DFT results

Formula, Space group, Method, Result
TiCa₅N₄F₂, #38, r2SCAN meta-GGA, avg. Bader charge (Ca) 1.46 e; avg. Bader charge (Ti) 1.97 e; avg. Bader charge (N) -1.88 e; avg. Bader charge (F) -0.89 e
FrAs₂, #12, r2SCAN+rVV10 shifted to the HSE06 gap, "zero-frequency electronic refractive index 2.78; high-frequency dielectric constant ε∞ 7.70; index of refraction at 589 nm 3.32; long-wavelength birefringence 0.570; refractive-index anisotropy at 589 nm 0.831; E_onset (direct absorption, α = 1/μm) 1.50 eV"
V₂As, #64, r2SCAN meta-GGA, DOS at the Fermi level 0.46 per eV per atom
Ni2InGeO6, P1, r2SCAN+U shifted to the HSE06 gap, "calculated absorption onset energy minus bandgap 0.06 eV; E_onset (direct absorption, α = 10/μm) 2.16 eV; direct absorption coefficient at 589 nm 0.00 per μm; ideal PCE at 0.5 μm absorber thickness (direct transitions only) 19.6 %"